Simulation summary

initially bare m-HfO$_{2}$($\bar{1}$11) after adsorption of 3.1 HBr/nm² (1.31 nm² surface cell) was studied in r²SCAN+rVV10 (remark: a rebuilt layer, which a real surface needn't reach), where its ⟨q$_{Bader}$⟩ before modification, surface Hf sites taking up 1 added Br equals 2.69 e, its mean QTAIM (Bader) atomic charge of surface Hf in the modified surface, 1 added Br attached equals 2.67 e, its initial mean bond distance to back-bonded O neighbors, intact bonds, for surface Hf that takes up 1 added Br equals 2.133 Å and its average backbond length to O after the modification for surface Hf bound to 1 of the added Br (intact backbonds only) equals 2.135 Å.